Calculated properties

Crystal & System & Theory & Remark & C_Q(¹⁷O) [MHz] \\
\hline
amorphous InGaZnO4 (cooled at 270 K/ps) & O atom (bonded to 1 In and 3 Zn; to 1 In, 1 Ga and 2 Zn without the defect; 2.25 Å from the defect) at an O vacancy (charge +2; the missing O was bonded to 1 In, 1 Ga and 2 Zn; nearest metals Zn at 1.6 Å, In at 2.3 Å, Zn at 2.3 Å, Ga at 2.7 Å and In at 3.4 Å) & HSE06 on r2SCAN geometries & such values missed their lab check; a learned potential made the glass & 2.20 \\